Simulation summary

## zinc-blende BN (110) covered by tetragonal NiF2 (100)
r²SCAN+rVV10 results
work of separation: 1.05 J/m²
shortest distance across: 1.46 Å
interface dipole: -0.37 eV

## tetragonal Co2B (101) covered by trigonal Ta2C (10-10)
r²SCAN+rVV10 results
work of separation: 6.08 J/m²
shortest distance across: 2.24 Å
contact potential: -0.16 eV

## hexagonal BeO (11-20) covered by B3 AlSb (110)
r²SCAN+rVV10 results
work of separation: 0.12 J/m²
shortest distance across: 2.07 Å
interface dipole: 0.79 eV

## stannite-type Cu2CdSnTe4 (001) covered by tetragonal HgCdTe2 (001) [zincblende (100)]
r²SCAN+rVV10 results
work of separation: 0.60 J/m²
shortest distance across: 2.55 Å
interface dipole: 0.24 eV

## P4/nmm CaHI(001) on Fdd2 Au2O3(110)
r²SCAN+rVV10 results
work of separation: 0.85 J/m²
shortest distance across: 2.30 Å
interface dipole: -0.08 eV

## HfO2 (210) (polar orthorhombic hafnia type) covered by Zn (0001)
r²SCAN+rVV10 results
remark: this method failed a lab check: a work of adhesion's change between two substrates
work of separation: 0.78 J/m²
work of adhesion (at most twice the metal's surface energy): 0.78 J/m²
contact angle: 69 degrees

## orthorhombic CaAg (010) covered by rutile-type RuO2 (110)
r²SCAN+rVV10 results
work of separation: 3.20 J/m²
shortest distance across: 2.16 Å
contact potential: 2.74 eV

## P63/mmc Mg(0001) on I41/amd CaCrO4(100)
r²SCAN+rVV10 results
remark: this method failed a lab check: work of separation
work of separation: 2.64 J/m²